Simulation summary

amorphous Hf0.8Sr0.2O1.1N0.47 on GaN was studied in r²SCAN with hybrid band edges (remark: a learned potential made the glass; this method failed a lab check: barrier for electrons), where its conduction band offset (barrier for electrons) equals 1.389 eV.

cubic YRh2(110)/tetragonal HgCdTe2(112) [zincblende (110)] was studied in r²SCAN+rVV10 with HSE06 band edges (remark: this method failed a lab check: a barrier's change between two metals on one substrate), where its n-type barrier height equals -0.20 eV and its p-type barrier height equals 0.63 eV.

the Ge(110)/ScCo interface was studied in r²SCAN with HSE06 band edges (remark: this method failed its lab check), where its n-type barrier height equals 0.44 eV and its p-type barrier height equals 0.21 eV.

F_i at the Al(001)/Si(001) interface (impurity sheet density 1.69×10¹⁴ cm⁻²) was studied in r2SCAN (remark: another sort of site lies lower; a lone dopant may differ; an idealized interface; this method failed its lab check), where its n-type Schottky barrier height equals 0.63 eV and its valence-band Schottky barrier equals 0.15 eV.

Within r²SCAN+rVV10 with HSE06 band edges, an Os(0001)/YF3(111) stack is found to have an n-type barrier height of 4.36 eV.

tetragonal PdHg(110)/tetragonal CuGaSe2(103) was studied in r²SCAN+rVV10 with HSE06 band edges (remark: this method failed a lab check: a barrier's change between two metals on one substrate), where its n-type barrier height equals 0.73 eV and its p-type barrier height equals 0.63 eV.

C49-TiSi2 on Si(111), with segregated As was studied in r²SCAN with HSE06 band edges (remark: this method failed its lab check), where its n-type barrier height equals 0.46 eV and its p-type barrier height equals 0.66 eV.

Sb(0001) on Pb-ended PbTiO3(100) (tetragonal perovskite structure) was studied in r²SCAN+rVV10 with HSE06 band edges, where its n-type barrier height equals 2.17 eV.

Within r²SCAN with HSE06 band edges, HfGe2 on InAlAs2(001) (remark: this method failed a lab check: a barrier's change between two contacts on one III–V crystal; this method failed a lab check: a barrier's change between two nitrides or other such compounds on Si or Ge) is found to have an n-type barrier height of 0.66 eV and a p-type barrier height of 0.70 eV.

Within r²SCAN with HSE06 band edges, the CdTe(110)/TiPt8 interface (remark: this method failed its lab check) is found to have an n-type barrier height of -0.07 eV and a p-type barrier height of 1.31 eV.

Within r²SCAN with HSE06 band edges, the ZnSe(001)/Gd interface (remark: this method failed a lab check: a barrier's change between two contacts on one III–V crystal; this method failed a lab check: a barrier's change between two nitrides or other such compounds on Si or Ge; 4f levels left out) is found to have an n-type barrier height of 0.36 eV and a p-type barrier height of 1.93 eV.

Within r²SCAN with HSE06 band edges, the AlAs(001)/Ru2B3 interface (remark: this method failed its lab check) is found to have an n-type barrier height of 0.82 eV and a p-type barrier height of 1.17 eV.

Within r²SCAN with HSE06 band edges, the ZnTe(001)/TiCu2Al interface (remark: this method failed its lab check) is found to have an n-type barrier height of 0.70 eV and a p-type barrier height of 1.26 eV.

monolayer MoSSe (S side down) on Au(110) was studied in r²SCAN+rVV10 with HSE06 band edges (remark: this method failed a lab check: a barrier's change between two contacts, against spectra), where its n-type barrier height equals 0.358 eV and its p-type barrier height equals 1.589 eV.

the Si(001)/Zr3Si2 interface, with S segregation was studied in r²SCAN with HSE06 band edges (remark: this method failed its lab check), where its n-type barrier height equals 0.23 eV and its p-type barrier height equals 0.89 eV.

an Au(111)/SrMoO4(112) stack was studied in r²SCAN+rVV10 with HSE06 band edges, where its n-type barrier height equals 1.96 eV.